Simulation summary

A Hf atom (bonded to 6 O at 2.00 to 2.36 Å and 1 N at 2.64 Å; 2.5 Å from the defect's centre; 2.8 Å into the monoclinic HfO2(010) from the electrode's outer plane) at an O vacancy (4.4 Å into the monoclinic HfO2(010) from the electrode's outer plane) in a stack of TiN(001)/m-HfO2(010)/TiN(001) stack was studied in PBEsol ΔSCF on r2SCAN geometries (remark: atoms' shifts narrowly missed their lab check; one small model of the interface; the stack has a lower, rebuilt form; the oxide's binding energies are probably too high), where its shift in Hf 4f core-electron binding energy (CEBE) on going from HfF4 gas (vacuum-level zero) to the solid (Fermi-level zero) equals -8.59 eV.